Computed values

Task: estimate the r2SCAN meta-GGA result for Ti2Rh5Ga [Pbam].
Answer: Ga 4p PDOS per atom integrated over occupied states 2.4 and occupied Ga 4p band centre relative to EF -3.54 eV